Computed values

| Crystal | Space group | Case | Functional | Remark | Result |
|---|---|---|---|---|---|
| tetragonal Cr2ZnGa | I4/mmm, no. 139 | - | GGA-PBEsol | doubtful | incompressibility 102 GPa |
| tetragonal CoNi2Pd2 | I4/mmm, no. 139 | - | MACE-MPA-0 (machine-learned potential) | - | E_form -0.01 eV atom⁻¹ |
| trigonal Co3CuAl2 | P3m1, no. 156 | pressurized to 6 GPa | LDA | - | net spin moment 0.26 μB/atom |
| monoclinic Cs4RuO4 | C2/m, no. 12 | - | r²SCAN | - | E_form -1.39 eV atom⁻¹ |
| trigonal Mg2Y3Tl | P-3m1, no. 164 | - | GGA-PBEsol | without LO-TO splitting | ω_max(Γ) 232 1/cm |
| orthorhombic HgZn3Se2Te2 | Pmm2, no. 25 | - | GGA-PBEsol | - | incompressibility 54 GPa |
| trigonal Y2S2Te | P-3m1, no. 164 | - | LDA | - | E_form -2.00 eV atom⁻¹ |
| tetragonal CdHgZn2S4 | I-42m, no. 121 | - | GLLB-SC | - | directionally averaged hole effective mass (harmonic mean) 0.349 m₀ |